Computed values

BaCuSn2S4 [Cmcm] | r²SCAN | minimum copper–sulfur bond distance d_min: 2.32 Å | minimum tin–sulfur bond distance d_min: 2.72 Å | minimum barium–sulfur bond distance d_min: 3.19 Å
Y3Cu4Si4 [Immm] | r²SCAN | minimum copper–silicon bond distance d_min: 2.28 Å | minimum yttrium–silicon bond distance d_min: 3.02 Å | minimum yttrium–copper bond distance d_min: 3.03 Å
Y2PdZn [P4/mmm] | r²SCAN | minimum yttrium–palladium bond distance d_min: 3.03 Å | minimum yttrium–zinc bond distance d_min: 3.08 Å
CsAsS [C2/m] | r²SCAN+rVV10 | minimum arsenic–sulfur bond distance d_min: 2.18 Å | minimum cesium–sulfur bond distance d_min: 3.46 Å
Mg14ZnSi [P-6m2] | r²SCAN | shortest Mg–Mg distance: 3.05 Å | minimum magnesium–silicon bond distance d_min: 3.06 Å | minimum magnesium–zinc bond distance d_min: 3.08 Å
AgCu3Mn4O12 [Im-3] | r²SCAN+U | minimum copper–oxygen bond distance d_min: 1.89 Å | minimum manganese–oxygen bond distance d_min: 1.92 Å | minimum silver–oxygen bond distance d_min: 2.60 Å
MnSnF4 [C2] | r²SCAN+U+rVV10 | minimum manganese–fluorine bond distance d_min: 2.06 Å | minimum tin–fluorine bond distance d_min: 2.09 Å
Bi2AuSe2 [P21/m] | r²SCAN+rVV10 | minimum bismuth–gold bond distance d_min: 2.78 Å | minimum bismuth–selenium bond distance d_min: 2.83 Å
CmPdBi [F-43m] | r²SCAN+rVV10 | Cm–Pd nearest-neighbor distance: 2.92 Å | minimum palladium–bismuth bond distance d_min: 2.92 Å
Co5Ru [Cm] | r²SCAN | shortest Co–Co distance: 2.41 Å | minimum cobalt–ruthenium bond distance d_min: 2.51 Å
Li4NI [Pbcm] | r²SCAN | minimum lithium–nitrogen bond distance d_min: 1.89 Å | minimum lithium–iodine bond distance d_min: 2.86 Å
ErCo2Ge2 [I4/mmm] | r²SCAN | minimum cobalt–germanium bond distance d_min: 2.31 Å | minimum erbium–germanium bond distance d_min: 3.08 Å
Mg2CrO4 [C2/c] | r²SCAN+U | minimum chromium–oxygen bond distance d_min: 1.87 Å | minimum magnesium–oxygen bond distance d_min: 1.95 Å
DyPoBr [Pmmn] | r²SCAN+rVV10 | minimum dysprosium–bromine bond distance d_min: 2.81 Å | minimum dysprosium–polonium bond distance d_min: 3.10 Å
ZrRhZn [P-62m] | r²SCAN | minimum rhodium–zinc bond distance d_min: 2.57 Å | minimum zirconium–rhodium bond distance d_min: 2.77 Å
Fr2MnBr6 [Fm-3m] | r²SCAN+U+rVV10 | minimum manganese–bromine bond distance d_min: 2.49 Å | minimum francium–bromine bond distance d_min: 3.79 Å
NbB5O10 [P21/c] | r²SCAN | minimum boron–oxygen bond distance d_min: 1.33 Å | minimum niobium–oxygen bond distance d_min: 1.83 Å
La6CoNiIn2 [P-1] | r²SCAN | minimum lanthanum–cobalt bond distance d_min: 2.55 Å | minimum lanthanum–nickel bond distance d_min: 2.65 Å | minimum lanthanum–indium bond distance d_min: 3.44 Å
α-CsReO4 | r²SCAN | minimum rhenium–oxygen bond distance d_min: 1.73 Å | minimum cesium–oxygen bond distance d_min: 3.11 Å
UOBr4 [I4/m] | r²SCAN+rVV10 | minimum uranium–oxygen bond distance d_min: 2.04 Å | minimum uranium–bromine bond distance d_min: 2.63 Å
La5Y2In [Fmm2] | r²SCAN | shortest La–La distance: 3.22 Å | minimum yttrium–indium bond distance d_min: 3.27 Å | minimum lanthanum–indium bond distance d_min: 3.57 Å
MoNi2B4 [Immm] | r²SCAN | shortest B–B distance: 1.77 Å | minimum nickel–boron bond distance d_min: 2.07 Å | minimum molybdenum–boron bond distance d_min: 2.35 Å
TlCe4S8 [C2/m] | r²SCAN+rVV10 | minimum cerium–sulfur bond distance d_min: 2.73 Å | minimum thallium–sulfur bond distance d_min: 3.16 Å
Fr2Pu3S6 [C2/m] | r²SCAN+rVV10 | minimum plutonium–sulfur bond distance d_min: 2.75 Å | minimum francium–sulfur bond distance d_min: 3.58 Å
BaPdAuGa2 [P4/nmm] | r²SCAN | minimum palladium–gallium bond distance d_min: 2.61 Å | minimum gold–gallium bond distance d_min: 2.67 Å | minimum barium–gallium bond distance d_min: 3.45 Å
Rb2Ni2TeO6 [C2/m] | r²SCAN+U | minimum tellurium–oxygen bond distance d_min: 1.95 Å | minimum nickel–oxygen bond distance d_min: 2.10 Å | minimum rubidium–oxygen bond distance d_min: 2.78 Å
CaMgCu2 [R-3m] | r²SCAN | minimum magnesium–copper bond distance d_min: 2.58 Å | minimum calcium–copper bond distance d_min: 2.86 Å
Rb3Fe2Cl8 [C2/m] | r²SCAN+U+rVV10 | minimum iron–chlorine bond distance d_min: 2.25 Å | minimum rubidium–chlorine bond distance d_min: 3.16 Å
SrAuScTe3 [P21/m] | r²SCAN+rVV10 | minimum gold–tellurium bond distance d_min: 2.75 Å | minimum scandium–tellurium bond distance d_min: 2.90 Å | minimum strontium–tellurium bond distance d_min: 3.32 Å
Mg(VO)2(PO4)2·4H2O [I4/m] | r²SCAN+U | minimum hydrogen–oxygen bond distance d_min: 0.98 Å | minimum phosphorus–oxygen bond distance d_min: 1.54 Å | minimum vanadium–oxygen bond distance d_min: 1.60 Å | minimum magnesium–oxygen bond distance d_min: 2.07 Å
Ti4CN2 [Cmcm] | r²SCAN | minimum titanium–nitrogen bond distance d_min: 2.04 Å | minimum titanium–carbon bond distance d_min: 2.12 Å
Na3AcNp2Te6 [C2/m] | r²SCAN+rVV10 | minimum sodium–tellurium bond distance d_min: 3.18 Å | minimum neptunium–tellurium bond distance d_min: 3.18 Å | minimum actinium–tellurium bond distance d_min: 3.30 Å